Simulation summary

We ran B2GP-PLYP-D3(BJ)//ωB97X-D3(BJ) on the gas-phase dissociation SbH(tBu)2 → Sb(tBu)2 + H (remark: not checked against measurements) and found that its BDE(0 K) is 2.76 eV.
We ran B2GP-PLYP-D3(BJ)//ωB97X-D3(BJ) on the gas-phase dissociation Te(NH2)(NEt2) → Te(NH2) + NEt2 (remark: not checked against measurements) and found that its BDE(0 K) is 1.84 eV.
We ran ωB97M-V//ωB97X-D3(BJ) on the gas-phase dissociation SbCl3(thf) → SbCl2(thf) + Cl (thf: tetrahydrofuran) (remark: not checked against measurements) and found that its BDE(0 K) is 3.43 eV.
We ran ωB97M-V//ωB97X-D3(BJ) on the gas-phase dissociation NbF5(thf) → NbF4(thf) + F (thf: tetrahydrofuran) (remark: not checked against measurements) and found that its BDE(0 K) is 5.37 eV.
When the gas-phase dissociation SiF3(iPr-amd) → SiF3 + iPr-amd (iPr-amd: N,N'-diisopropylacetamidinato) is calculated with r2SCAN-D4//ωB97X-D3(BJ) (remark: not checked against measurements), the BDE(0 K) is 4.47 eV.
We ran ωB97M-V//ωB97X-D3(BJ) on the gas-phase dissociation IrCp(NCMe) → Ir(NCMe) + Cp (NCMe: acetonitrile) (remark: not checked against measurements) and found that its BDE(0 K) is 4.67 eV.
When the gas-phase dissociation CrO2H(NMe2) → Cr(O)H(NMe2) + O is calculated with r2SCAN-D4//ωB97X-D3(BJ) (remark: not checked against measurements; the double hybrid and the other functionals disagree), the BDE(0 K) is 5.85 eV.
When the gas-phase dissociation Ni(allyl)(hfac) → Ni(hfac) + allyl (hfac: hexafluoroacetylacetonato) is calculated with B2GP-PLYP-D3(BJ)//ωB97X-D3(BJ) (remark: not checked against measurements), the BDE(0 K) is 2.41 eV.
When the gas-phase dissociation SbH2(OSiMe3) → SbH(OSiMe3) + H is calculated with B2GP-PLYP-D3(BJ)//ωB97X-D3(BJ) (remark: not checked against measurements), the BDE(0 K) is 2.62 eV.
When the gas-phase dissociation TeMe(OSiMe3) → Te(OSiMe3) + CH3 is calculated with ωB97M-V//ωB97X-D3(BJ) (remark: not checked against measurements), the BDE(0 K) is 2.22 eV.
We ran CCSD(T)//ωB97X-D3(BJ) on the gas-phase dissociation MnMe(CO)3 → Mn(CO)3 + CH3 (remark: not checked against measurements; some of this molecule's thresholds have a large triples correction; a ground state's spin is unsure; spin-contaminated) and found that its BDE(0 K) is 2.53 eV.
We ran PBE0-D3(BJ)//ωB97X-D3(BJ) on the gas-phase dissociation Pt(CO)3(PMe3) → Pt(CO)2(PMe3) + CO (remark: not checked against measurements) and found that its BDE(0 K) is 0.91 eV.